{"formula": "Li3FeSi2O7", "sg": "P63", "xc": "r²SCAN", "atomic volume [Å^3/atom]": 10.4}
{"formula": "(102) Fe2Co surface", "sg": "I4/mmm", "xc": "r²SCAN", "surface energy γ [J/m²]": 2.82}
{"formula": "GdMn2", "sg": "R-3m", "xc": "r²SCAN", "mass density [g/cm^3]": 7.47, "energy relative to competing phases [meV/atom]": 42, "cohesive energy of the solid [eV/atom]": 3.52, "density of states at the Fermi level [per eV per atom]": 0.90}
{"formula": "CsLi2(OH)3", "sg": "P21/m", "xc": "G₀W₀@r2SCAN, before the exciton", "computed G0W0 band gap without excitonic effects [eV]": 7.68}